Calculated properties

Q: What does rev-vdW-DF2 give for adsorbed MoO(HCl)(NH2)Cl2 on β-phase Mo2N(001) with a mixed Mo–N termination?
A: The r(Mo–N) within the adsorbate is 2.12 Å, the r(N–H) within the adsorbate is 1.02 Å and the r(Mo–O) within the adsorbate is 1.89 Å.